Calculated properties

## monoclinic ordered In0.6Ga0.2Al0.2P (Cm, monoclinic), at 2 GPa
r2SCAN results
longest distance from P to its first shell of neighbours: 2.547 Å
change in volume: -2.471 %

## β-tungsten diphosphide, -2% biaxial strain in the (001) plane
r2SCAN results
longest distance from P to its first shell of neighbours: 2.150 Å
strain normal to the (001) plane: 1.377 %

## orthorhombic ordered In0.25Al0.75P0.5As0.5 (Amm2, orthorhombic), +3.6% uniaxial strain along [100]
r2SCAN results
longest distance from P to its first shell of neighbours: 2.542 Å
mean transverse strain: -0.926 %

## SiP (C2/m), -1.5% uniaxial strain along [010]
r2SCAN+D3(BJ) results
longest distance from P to its first shell of neighbours: 2.291 Å
mean transverse strain: 0.428 %